When a defect pair of Cu at an interstitial site and a N-for-O substitution in corundum (aluminium oxide) (charge +3, spin 3/2, about C1 symmetry, nucleus: Al with 5 O at 1.78 to 2.03 Å, 1 N at 1.99 Å and 1 Cu at 2.28 Å, 1.99 Å from the atom with the most spin) is calculated with DD-PBE0 on HSE06 geometries (remark: the isotropic part lacks core polarization), the ²⁷Al Fermi contact coupling A_iso is -10.5 MHz and the axial part b of the aluminum-27 hyperfine interaction (A∥ = A_iso + 2b) is 1.06 MHz.

When a defect pair of an O monovacancy and a Si-for-Zr substitution in monoclinic zirconium oxide [P21/c, #14] (charge -1, spin 1/2, on the O site with 3 Zr at a mean 2.09 Å, about C1 symmetry, nucleus: Si with 2 O at 1.69 to 1.72 Å and 1 Zr at 2.77 Å, part of the defect and with the most spin) is calculated with DD-PBE0 on HSE06 geometries, the ∫(ρ↑ − ρ↓) dV over the atom's Voronoi cell is 0.481 electrons.

We ran r2SCAN on C on Si's site next to vanadium (V, which isn't a vacancy) on Si's site in 4H-SiC [P63mc] (in its lowest form at each charge) (remark: not checked against measurements) and found that its transition level ε(0/-) measured from the VBM is 1.81 eV, its pressure coefficient of ε(0/-1) − E_V is 14 meV/GPa and its pressure coefficient of the (0/-1) transition level relative to the conduction band, as depth below the CBM is -12 meV/GPa.

We ran LAK with a full core hole on r²SCAN geometries on an O atom (neighbours Ga at 1.82 Å (which has 4 O), Ga at 1.93 Å (5 O), Zn at 2.01 Å (4 O); 1.91 Å from the defect) at an O vacancy (charge +2; the missing O was bonded to 2 Ga and 1 Zn; nearest metals Zn at 2.1 Å, Ga at 2.1 Å, Ga at 2.5 Å, Ga at 3.1 Å and Ga at 3.7 Å) in Ga-Zn-O in the amorphous phase (Ga:Zn at. ratio 1:1) (remark: such values missed their lab check; a learned potential made the glass; includes a lasting rearrangement of the glass) and found that its O K-edge XANES onset shift (same atom, with defect minus without) is -0.12 eV and its change in oxygen K-edge X-ray absorption centroid energy from that of the same atom without the defect is -0.02 eV.

When a Co-for-Hf substitution in monoclinic hafnium dioxide (charge -2, 3 unpaired electrons, no free-carrier scattering, 1e20 defects/cm³, averaged over directions) is calculated with PBEsol (partly with r²SCAN force constants) + T-matrix and Boltzmann transport (remark: the same calculation in r2SCAN missed its lab check on dopants that give free carriers; the defect's scattering is probably a little low; leaves out scattering by the defect's spin or reorientation; the host's anharmonic force constants fit less well than usual), the lattice contribution to thermal conductivity at room temperature including boundary scattering with L_b = 20 nm is 4.77 W/m·K, the lattice contribution to thermal conductivity at room temperature including boundary scattering with L_b = 100 nm is 7.16 W/m·K and the lattice contribution to thermal conductivity at room temperature including boundary scattering with L_b = 1000 nm is 9.83 W/m·K.

When Zn migration by the interstitial mechanism in Zr [P63/mmc] is calculated with RPBE on r²SCAN geometries (remark: not checked against measurements; a lower path may be missing; activation energies built on it missed their lab check), the migration barrier in all three dimensions is 0.28 eV.

When SiH2I/Si-terminated Mo3Si(110) with an Cl precoverage of 8.9 nm⁻² (1.35 nm² cell) is calculated with rev-vdW-DF2 (remark: this method missed its lab check on clean surfaces; the layer rearranges into a higher form than its reference, and a lower one may exist), the formation energy taking SiH4(g), HI(g) and H2(g) as reference states is -0.27 eV.

When a Sb-for-Mg substitution in ordered Mg0.75Cd0.25Te [P-43m, #215] (an ordered alloy) is calculated with HSE06 (remark: spin-orbit coupling matters here, and is left out; a charge may not be stable; the host's gap may be too narrow), the transition level ε(2+/+) measured from the VBM is 0.29 eV and the transition level ε(2+/+) measured down from the CBM is 2.47 eV.

We ran HISS on a Rh-for-In substitution in indium monophosphide (net spin 0 μB at charge +2 and 1 μB at charge +1) (remark: this method missed its lab check) and found that its transition level ε(2+/+) measured from the VBM is 0.13 eV and its transition level ε(2+/+) measured down from the CBM is 1.60 eV.

We ran r2SCAN on an O atom (bonded to 1 Ga and 2 Zn; 3.19 Å from the defect) at an O vacancy (charge +2; the missing O was bonded to 2 In and 2 Zn; nearest metals In at 2.4 Å, In at 2.4 Å, Zn at 2.6 Å, Zn at 3.4 Å and Zn at 3.5 Å) in amorphous multicomponent oxide with In, Ga and Zn cations in a mole ratio of 2:1:3 (remark: such values missed their lab check; a learned potential made the glass) and found that its oxygen-17 quadrupolar coupling C_Q is 2.03 MHz and its EFG asymmetry parameter η is 0.76.

When a substitutional Y impurity in cubic diamond (carbon) (net spin 1 μB at charge 0 and 0 μB at charge -1) is calculated with r2SCAN (remark: this method missed its lab check), the transition level ε(0/-) measured from the VBM is 1.91 eV and the transition level ε(0/-) measured down from the CBM is 2.44 eV.

We ran ωB97M-V/SMD//B3LYP-D4 on the third intermediate in the aqueous cleavage of the Si-O bond of SiF-O at a corner of the prism Si6O9, on the edge between its two triangles, whose other corners bear H (a cluster model of SiO2) by HF2⁻ (3 further explicit waters, etchant at 1 mol/L, associative path; at this point: adduct) and found that its Si-O Wiberg bond order (bond to the leaving group) is 0.30, its intrinsic atomic orbital partial charge on the central silicon atom is 1.94 e and its leaving O atom charge (IAO) is -0.85 e.